Calculated properties

Sr2(O2)Cl2 (C2/m) by r²SCAN+rVV10 -> V/N 22 A^3/atom
Be2Al3As3I4 (C2221) by r²SCAN+rVV10 -> net magnetic moment μ 0.0 Bohr magnetons per atom
10 µm thick 4H-C layer doped at 1 × 10¹⁶ cm⁻³ by PBE bands corrected to HSE06 with PBE electron-phonon scattering, in energy-diffusion and device equations -> V_(BR) 1910 V
WS2, doped with 10^20.7 cm⁻³ Nb, grown at 1000 °C with anion share 0.9 by VASP (PBEsol with hybrid band edges) (remark: an upper limit) -> log₁₀(compensating charge density/cm⁻³) 12